Simulation summary

## Be15Cu2Ti2 (R-3m, rhombohedral)
r²SCAN results
logarithmic average phonon frequency ω_log in r2SCAN: 39.7 meV
λ⟨ω²⟩ (r2SCAN): 702 meV²

## C7N (R3m, rhombohedral)
r²SCAN results
density ρ: 2.31 g/cm3
signed distance to the hull of all other phases (positive above): 151 meV atom⁻¹
cohesive energy: 7.11 eV per atom
DOS at the Fermi level: 0.22 per eV per atom